Calculated properties

ωB97M(2) with measured sublimation enthalpies gives the reaction Mo(N(CH3)2)4(g) + 8/3 NH3(g) → Mo(s) + 10/3 N2(g) + 8 CH4(g) (remark: the same calculation in ωB97M-V missed its lab check) an enthalpy change of the reaction at 298 K of -6.09 eV.

r²SCAN+rVV10//rev-vdW-DF2 predicts that SiH3N(CH3)2* → N(CH3)2* + SiH3* on Si-terminated tetragonal MoSi2(112) (remark: the same calculation in rev-vdW-DF2 missed its lab check) has a reaction barrier measured from the adsorbed reactant of 0.50 eV and a TS energy vs. gas-phase reactant of -0.88 eV.